DFT results

Compound  Symmetry  System  Functional  Te Bader charge q (ground state) [e]
zincblende GaAs  F-43m, no. 216  N_As–Te_As pair, charge +1, atom: Te with 4 Ga at 2.67 to 2.74 Å, part of the defect  r²SCAN  -0.50
B3 AlAs  -  Be_Al–Te_As pair, charge 0, atom: Te with 1 Be at 2.54 Å and 3 Al at 2.67 Å, part of the defect  r²SCAN  -1.41